## MoNaK2F6 (space group Fm-3m), (110) face, 2 F termination above K2NaMoF2, from the bulk band edges
HSE06 hybrid DFT results
IP: 5.50 eV

## HfTi2Ni4Sb4 (space group I-42m), (001) surface, ending in half a plane of Ni over HfSb2, from the bulk band edges
HSE06 hybrid DFT results
IP: 4.78 eV

## GaTlTe2 (space group I4/mcm), (100) face, Te termination above TlGa, from the bulk band edges
r²SCAN+rVV10 results
IP: 5.37 eV

## ZnMoO4 (space group P-1), (010) surface, ending in O over 2 O and Mo, from the bulk band edges
r2SCAN meta-GGA results
IP: 8.80 eV

## wurtzite BeO, (11-20) face, BeO termination above BeO, from the bulk band edges
r2SCAN meta-GGA results
IP: 7.66 eV

## RhSr4O6 (space group R-3c), (10-11) face, O termination above 2 Sr, from the bulk band edges
r2SCAN meta-GGA results
IP: 2.60 eV

## BaZnCO3F2 (space group P63/m), (10-10) face, a half-occupied layer of Ba termination above O, from the bulk band edges
r2SCAN meta-GGA results
IP: 6.25 eV

## ZnSmCsTe3 (space group Cmcm), (010) face, Cs termination above 2 Te, from the bulk band edges
HSE06 hybrid DFT results
remark: 4f levels left out
IP: 3.33 eV

## CaMnF6 (space group Fm-3m), (311) surface, ending in F over half a plane of Ca and 2 F, from the bulk band edges
r²SCAN+U results
IP: 9.80 eV

## SnGa2MgN4 (space group I-42m), (101) face, a half-occupied layer of Mg termination above N, from the bulk band edges
r2SCAN meta-GGA results
IP: 5.52 eV

## Ag2O3 (space group Fdd2), (010) surface, ending in O over Ag, from the bulk band edges
HSE06 hybrid DFT results
IP: 7.56 eV

## C2H2AgClN2S2 (space group P212121), (010) face, H (out of NH) termination above Cl, S, AgC, N (out of NH) and C, from the bulk band edges
HSE06 hybrid DFT results
IP: 6.24 eV